Calculated properties

PBEsol run on Lu2La2N3F3 (Pm, no. 6) finished: hole mass (harmonic mean over directions) = 1.142 m_e
PBE+U run on Mg2GeSiO6 (R3, no. 146) finished: hole mass (harmonic mean over directions) = 2.268 m_e
r²SCAN+rVV10 run on Bi2Se3 (Pnma), at 6 GPa finished: hole mass (harmonic mean over directions) = 0.489 m_e; vs experiment: Bi2Se3 (R-3m) at ambient pressure: hole mass = 0.12 m_e
PBE run on B3BiAsSb (P3m1, no. 156) finished: hole mass (harmonic mean over directions) = 0.185 m_e, shear modulus (Hill average) = 81.68 GPa, Young's modulus (Hill average) = 189.6 GPa, elastic constant C11 = 208.6 GPa, elastic constant C12 = 40.12 GPa